Calculated properties

When Ge2SbBiTe5 (P3m1) is calculated with rev-vdW-DF2, the mass density is 6.703 g cm⁻³, the average nearest-neighbor distance ⟨dNN⟩ is 3.018 angstrom, the lattice constant a is 4.303 angstrom, the unit cell dimension c is 17.21 angstrom and the avg. NN distance at the Bi site (6 neighbors) is 3.166 angstrom. We ran PBEsol on Pb6SeTe5 (P-3m1) (+1% axial strain in the [11-20] direction) (remark: doubtful) and found that its directional harmonic mean hole mass ⟨1/mh*⟩⁻¹ is 0.103 mₑ. When SnGe15 (P3m1) is calculated with PBEsol, the E_form is 0.0 eV atom⁻¹. We ran r2SCAN on AgBiO2 (R-3m) and found that its calculated energy band gap is 0.2 eV. We ran r2SCAN on CrNbO4 (I-4m2) (+3% biaxial strain in the (001) plane, other dimensions held) and found that its maximum local spin moment is 2.883 μ_B, its strain energy is 31.48 meV/atom and its average in-plane stress (tensile positive) is 13.39 GPa. When GeSi2O6 (C2) (-2% biaxial strain parallel to (001)) is calculated with PBE, the volume per atom is 13 Å^3/atom. When a sheet of ZrMo2O8 is calculated with r2SCAN, the calculated Eg (direct) is 3.811 eV. We ran RPBE on IrRh3 (P-6m2) and found that its DOS at the Fermi level is 1.295 states/eV per atom. When Ga3AlN2As2 (P3m1) is calculated with PBE, the lattice constant a is 3.625 angstrom, the unit cell dimension c is 12.13 angstrom, the mass density is 4.981 g cm⁻³, the average nearest-neighbor distance ⟨dNN⟩ is 2.097 angstrom, the shortest N–neighbor distance in the first coordination shell is 1.892 angstrom and the longest N bond length in the first coordination shell is 2.160 angstrom. We ran LDA on RbAgF3 (Pm-3m) (starting from the Pm-3m structure) and found that its Poisson's ratio from the Hill-averaged bulk and shear moduli is 0.377, its longitudinal wave speed cL in a polycrystal is 4.543 km s⁻¹, its S-wave velocity of the polycrystalline material is 2.019 km s⁻¹ and its Debye temperature derived from elastic moduli is 272.5 K. We ran PBEsol on HfPbSi2O8 (I-4m2) and found that its E_form is -2.6 eV atom⁻¹. We ran vdW-DF-cx on W4Cu3 (Fmm2) and found that its calculated energy band gap is 0.0 eV.